Simulation summary

[a mean-field microkinetic model on RPBE//rev-vdW-DF2 (worse than guessing on published processes)] thermal ALD of ScSi with a ScI3 half-cycle followed by a SiH3CH3 half-cycle on Sc/Si-terminated ScSi(010), axis setting c < a < b, doses: 10 Pa for 2 s then 100 Pa for 10 s, with 5 s purges (remark: this model missed its lab check; the model has no silicide that is richer in Si; no growth of ScSi; that may be false, as this functional puts deposition too far uphill): net number of Sc atoms deposited per unit area per cycle at 200 °C = 0.00 atoms/nm², net number of Sc atoms deposited per unit area per cycle at 300 °C = 0.00 atoms/nm², net number of Sc atoms deposited per unit area per cycle at 400 °C = 0.030 atoms/nm²